Simulation summary

1. 3C-SiC [F-43m], Ca replacing Si: r²SCAN with HSE06 band edges (1+/0) CTL above the VBM 0.94 eV, (1+/0) CTL below the CBM 1.28 eV, (0/1-) CTL above the VBM 1.44 eV, (0/1-) CTL below the CBM 0.79 eV
2. ZB GaAs, H at an interstitial site: HSE (remark: spin-orbit coupling matters here, and is left out) (1+/1-) CTL above the VBM 0.91 eV, (1+/1-) CTL below the CBM 0.45 eV